Computed values

* reaction in which aqueous peracetic acid oxidizes the germanium–hydrogen bond of the Ge(SiH₃)₂(OH)-H cluster model for SiGe, 3 further explicit waters, etchant at 1 mol/L, one-step oxidation: r2SCAN-D4/SMD//B3LYP-D4 (remark: this method missed its lab check; B3LYP-D4 and ωB97M-V disagree, so the saddle may be misplaced; ωB97M-V's barriers for Ge and SiGe are far above those from measured etch rates) Δ‡G at 25 °C (greatest increase from the reactants or any preceding local minimum) 60.5 kJ mol⁻¹, decadic logarithm of the Eyring–Polanyi rate per bond in s⁻¹ at 25 °C with etchant at 1 mol dm⁻³ 2.2
* aqueous Ga(OH)₂(H₂O)-PH₂ + OH⁻ reaction (Ga–P cleavage, GaP cluster model), 6 further explicit waters, etchant at 1 mol/L, an alternative to the lowest path found, hydrolysis: ωB97M-V/C-PCM//B3LYP-D4 (remark: this method missed its lab check; the metal has fewer neighbors than in many solids, so may react far more easily than its film; the metal may hold too few waters; ωB97M-V's barriers on metals are below measured ones) Δ‡G at 25 °C (greatest increase from the reactants or any preceding local minimum) 117.6 kJ mol⁻¹
* Si–F bond cleavage in Si(OH)₃-F by OH⁻ in aqueous solution, 3 further explicit waters, etchant at 1 mol/L, associative path: PBE0-D3(BJ)/SMD//B3LYP-D4 (remark: this method missed its lab check) Δ‡G at 25 °C (greatest increase from the reactants or any preceding local minimum) 50.9 kJ mol⁻¹, decadic logarithm of the Eyring–Polanyi rate per bond in s⁻¹ at 25 °C with etchant at 1 mol dm⁻³ 3.9
* the aqueous cleavage of the Si-Ge bond of SiH2F-GeH3 (a cluster model of SiGe) by HF2⁻, 3 further explicit waters, etchant at 1 mol/L, associative path: ωB97M-V/C-PCM//B3LYP-D4 (remark: this method missed its lab check; ωB97M-V's barriers for Ge and SiGe are far above those from measured etch rates) Δ‡G at 25 °C (greatest increase from the reactants or any preceding local minimum) 43.3 kJ mol⁻¹, decadic logarithm of the Eyring–Polanyi rate per bond in s⁻¹ at 25 °C with etchant at 1 mol dm⁻³ 5.2
* the aqueous cleavage of the Si-Si bond of SiH(OH)-SiH2 in the ring SiH(OH)(SiH2)3 (a cluster model of amorphous silicon) by OH⁻, 3 further explicit waters, etchant at 1 mol/L, associative path: DLPNO-CCSD(T)/CBS//B3LYP-D4 plus ωB97M-V/SMD solvation (remark: this method missed its lab check) Δ‡G at 25 °C (greatest increase from the reactants or any preceding local minimum) 57.7 kJ mol⁻¹, decadic logarithm of the Eyring–Polanyi rate per bond in s⁻¹ at 25 °C with etchant at 1 mol dm⁻³ 2.7
* Si-N bond breaking by HF(aq) plus H₃O⁺(aq) in SiBN modeled as a Si(NH₂)₃-NHBH₂ cluster, 3 further explicit waters, etchant at 1 mol/L, its parts already together, associative path: ωB97M-V/SMD//B3LYP-D4 (remark: this method missed its lab check; probably overstates the barrier, as another protonated group would leave first; ωB97M-V's Si-N barriers are far below those from measured etch rates) Δ‡G at 25 °C (greatest increase from the reactants or any preceding local minimum) 118.3 kJ mol⁻¹, common logarithm of the transition-state theory (TST) rate per bond per second with 1 molar pre-associated etchant at 25 °C -7.9
* neutral hydrolysis of the SiH₂-Si backbond in water on an edge of the H-capped Si10 cage model of Si(100), 3 further explicit waters, in pure water, direct path with no adduct: r2SCAN-D4/SMD//B3LYP-D4 (remark: this method missed its lab check; rough, as its top isn't a saddle) Δ‡G at 25 °C (greatest increase from the reactants or any preceding local minimum) 120.3 kJ mol⁻¹, log10 of the reaction rate per bond in 1/s from the Eyring equation for pure water at 25 °C -8.3
* aqueous oxidation of the Si-Si bond of SiH(OH)-SiH2 in the ring SiH(OH)(SiH2)4 (a cluster model of amorphous silicon) by H2O2, 3 further explicit waters, etchant at 1 mol/L, an alternative to the lowest path found, multistep oxidation: LC-ωPBE-D3(BJ)/SMD//B3LYP-D4 (remark: this method missed its lab check) Δ‡G at 25 °C (greatest increase from the reactants or any preceding local minimum) 107.1 kJ mol⁻¹